First-principles data

## TaSn₃S₄Se₄ (P2/m, monoclinic), neutral V_Se defect (next to 3 Sn), 24-site supercell
rVV10 results
density of states within about 0.4 eV of the Fermi level: 0.328 states/eV per atom

## YPtAg₂ (I4/mmm, tetragonal), In_Ag defect, substitution level 1/18
HSE06 results
density of states within about 0.4 eV of the Fermi level: 0.257 states/eV per atom

## TiCu₃ (P6₃/mmc, hexagonal), Zn_Cu defect, substitution level 1/18
r²SCAN results
density of states within about 0.4 eV of the Fermi level: 0.827 states/eV per atom

## Ba2LiOsO6 (Fm-3m)
AM05 results
density of states within about 0.4 eV of the Fermi level: 0.518 states/eV per atom

## La₈Sn₅P (I-4, tetragonal)
optB88-vdW results
density of states within about 0.4 eV of the Fermi level: 0.764 states/eV per atom

## Ta₄NbW₁₁Ge₄Si₂₈ (I4mm, tetragonal)
HSE03 results
density of states within about 0.4 eV of the Fermi level: 0.202 states/eV per atom

## SrMg₂In₉ (P4/mmm, tetragonal), Li_Mg defect, substitution level 1/8
HSE06 results
density of states within about 0.4 eV of the Fermi level: 0.372 states/eV per atom

## Sc₃PtGa₂Al₃ (P-62m, hexagonal), Mn_Sc defect, substitution level 1/9
PBEsol results
density of states within about 0.4 eV of the Fermi level: 0.332 states/eV per atom
spin polarisation near the Fermi level: 6.55 %
net spin moment of the cell: 4.084 μB
largest spin moment on one atom: 3.789 μB

## WAl₅ (P6₃22, hexagonal), Co_W defect, with 25% cobalt
HSE06 results
density of states within about 0.4 eV of the Fermi level: 0.257 states/eV per atom

## PdNb₂S₆ (C2/m, monoclinic), Bi_S defect (site 2 of 3), substitution level 1/18
HSE06+D3(BJ) results
density of states within about 0.4 eV of the Fermi level: 0.161 states/eV per atom

## Ta₃W₄N₇ (P-6m2, hexagonal), C_N defect (site 4 of 4), with 14.3% carbon
MS-PBEl results
density of states within about 0.4 eV of the Fermi level: 0.320 states/eV per atom

## Ca₂InGaPN (Imm2, orthorhombic)
r²SCAN results
density of states within about 0.4 eV of the Fermi level: 0.176 states/eV per atom
energy of mixing from Ca2InGaN2 and Ca2InGaP2 in the P4mm structure: 94.31 meV/atom

## Nb₂Mn₃Rh (P6₃/mmc, hexagonal), Ru_Rh defect, substitution level 1/6
r²SCAN+SOC results
density of states within about 0.4 eV of the Fermi level: 1.040 states/eV per atom

## cubic Laves phase ScAl₂, Hf_Sc defect, substitution level 1/8
AM05 results
density of states within about 0.4 eV of the Fermi level: 0.528 states/eV per atom

## V₉Te₈ (P1, triclinic), Mo_V defect (site 1 of 9), substitution level 1/18
PBEsol results
density of states within about 0.4 eV of the Fermi level: 0.713 states/eV per atom

## Al₄Zr₂C₅ (R-3m, rhombohedral), Cl_C defect (next to 3 Al and 3 Zr), substitution level 1/20
r²SCAN+D3(BJ) results
density of states within about 0.4 eV of the Fermi level: 0.116 states/eV per atom